First-principles data

r²SCAN+rVV10 gives one Sb atom on free-standing monolayer 1H-WSe2 with one Se vacancy in the upper face (remark: not checked against measurements) an E_b(top→bottom) through the sheet, referenced to the landing site of 6.31 eV and an out-of-plane diffusion barrier across the sheet from the bottom side, from the landing site of 3.25 eV. ωB97M-V//ωB97X-D3(BJ) predicts that the gas-phase abstraction Ir(acac)(CO)2 + OH → Ir(CH3C(O)CHC(CH2)O)(CO)2 + H2O (acac: acetylacetonate) has an Eckart tunneling correction factor for the highest transition state at 100 °C of 1.5, an Eckart tunneling correction factor for the highest transition state at 200 °C of 1.3, an Eckart tunneling correction factor for the highest transition state at 300 °C of 1.2 and an Eckart tunneling correction factor for the highest transition state at 400 °C of 1.1. RPBE ΔSCF on r²SCAN+rVV10 geometries predicts that a Si atom (in C3H9Si; bonded to 3 C, and to N of the surface) of the adsorbed product of the step SiMe3(NMe2) → SiMe3* + NMe2* on clean TiN(100) surface (coverage 0.86 per nm²) (remark: its lab check passed, but had no case like this; the product may have lower forms; the hole is probably overscreened in this small cell) has an E_B(Si 2p3/2) (E_F = 0, calibrated to one experimental line) of 101.56 eV. ωB97M(2)//PBE0-D3(BJ) gives the gas-phase reaction SiCl(NMe2)3 → SiCl(NMe2)2 + NMe2 (remark: not checked against measurements) a bond dissociation enthalpy (BDE) at 298 K of 417.9 kJ mol⁻¹. r²SCAN+rVV10 gives the reaction Si-C + HCl → Si-Cl + H-C of one molecule with one Si-C bond in hydrogenated amorphous silicon carbonitride (SiCN:H) with 39% H (modelled as Si36N22C28H54) (at one 1.89 Å bond picked for a low transition state and for a low product, with the attacked Si bonded to 1 H, 1 N and 2 C, and the leaving C to 1 H and 3 Si at angles of 90°, 110° and 146° to the bond) (remark: this method missed its lab check on reaction energies; the glass is a bond-switching model) an energy of the product minus that of the free molecule plus the empty glass of -2.14 eV. r2SCAN predicts that Ni substituting for Al at the Σ5 (310)[001] symmetric tilt grain boundary in NiAl with the CsCl structure (one antisite atom per 0.78 nm²) (remark: not checked against measurements) has an E_seg at the most stable segregation site, relative to a substitutional site in bulk NiAl (negative if bound) of -0.61 eV. r2SCAN predicts that Al in the symmetric tilt Σ3(112)/[1-10] GB of fcc Rh (substituting on the most compressed Rh site, one solute atom per 0.71 nm²) (remark: this method missed its lab check) has an E_seg relative to a substitutional site in bulk Rh (negative if bound) of 0.08 eV. rev-vdW-DF2 gives the reaction (EtCp)* → cyclo[C(CHCH3)CHCHCHCH]* + H* on Al-terminated RuAl(100) a breaking C-H bond distance at the TS of 1.58 Å, an absolute value of the transition-state imaginary frequency, frozen slab of 1178 1/cm, a net Bader charge of the adsorbate at the transition state of -1.41 e and a zero-point energy correction to the forward activation energy of -0.20 eV. LAK on r²SCAN geometries gives P63mc 4H-SiC with 2.08% B occupancy of the Si sublattice (1.0×10²¹ cm⁻³) (periodic array of neutral dopants, site beside 4 C (hexagonal), at the undoped r2SCAN lattice, site symmetry 3m, no spin-orbit coupling) (remark: the same calculation in HSE06 missed its lab check; another form is close in energy, and other methods may prefer it) a computed ΔE_g on doping (host-like band edges) of -0.030 eV. r²SCAN+rVV10 on rev-vdW-DF2 geometries gives one Cu atom on substrate-free monolayer 1H-TaS2 with one vacant Ta site (remark: not checked against measurements; leaving the opening costs more; noisy, as this method makes the sheet falsely magnetic) a through-sheet diffusion barrier from the deepest site of 0.75 eV. PBEsol predicts that Y2Au2Sn [P42/mnm] (r2SCAN structure) has an average Fermi velocity of 5.34 ×10⁵ m/s. rev-vdW-DF2 on r²SCAN+rVV10 geometries gives one CO2 molecule in amorphous SiO2 of ordinary density, built by bond switching (at one cell's bottleneck, in a ring of 8 Si and 8 O atoms, centred 2.42 Å from the nearest atom of the undisturbed glass, closest contact O to O 2.63 Å) (remark: not checked against measurements; the glass is a bond-switching model) an overall permeation barrier along the optimal minimum-energy path (MEP) through the glass, referenced to the isolated gas species of 0.22 eV and an energy barrier for diffusion along the easiest path through the glass (highest point minus lowest-energy site) of 0.71 eV. ωB97X-D3(BJ) gives gaseous LiCp (name: (cyclopentadienyl)lithium) a center–ligand internuclear distance R(Li–C) of 2.086 Å. r²SCAN+rVV10 predicts that a surface O atom (bonded to H and Ga; accepting 2 H bonds from O, donating an H bond to O; 0.2 Å below the surface's top heavy atom; one of 6 alike) of (010) β-Ga2O3 hydroxylated to 5.8 bridging and 5.8 terminal OH/nm² has a bonded O–H distance of 0.97 Å, a bonded O–Ga distance of 1.81 Å, a closest H···acceptor contact distance in hydrogen bonds received from O–H groups of 1.87 Å and a H···O distance of the donated hydrogen bond of 1.91 Å. optB88-vdW//rev-vdW-DF2 gives the reaction CHCHCHCH(CH)O* + O* → CHCHCHCH(C)O* + OH* on the Mo(111) surface (remark: not checked against measurements) a Δ_rE for separately adsorbed species of -0.07 eV. r2SCAN gives tetragonal (P42/nmc) ZrO2 with Mg on 3.12% of the cation sites and compensating vacancies on 1.56% of the O sites (clamped to the polar phase's (111) plane at -2% biaxial strain, in its own lowest orientation, one quasi-random Zr31MgO63 cell) (remark: the same calculation in r2SCAN+rVV10 missed its lab check) a relative energy (polar Pca2_1 film = 0) of 0.9 meV per formula unit.